With r2SCAN meta-GGA, we obtain for Mn4S8Ti in R-3m, #166 a cell volume per atom of 18.6 Å^3/atom.
Calculations on cesium nonachlorodibismuthate in P-3m1, #164 with r2SCAN+rVV10 shifted to the HSE06 gap yield a refractive index in the long-wavelength limit of 1.91, an optical dielectric constant of 3.65, an optical constant n at 589 nm of 1.98, a birefringence in the long-wavelength limit of 0.003, a birefringence at 589 nm of 0.004 and an Abbe coefficient of 17.
With r2SCAN meta-GGA, we obtain for BaNp2F11 in Ibam a computed band-gap energy of 0.00 eV.
With r2SCAN meta-GGA, we obtain for CSnTh3 in Cmcm, #63 a spectral width of the indefinite-permittivity range of 0.00 eV and an average imaginary part of the interband relative permittivity (800–2500 nm) of 43.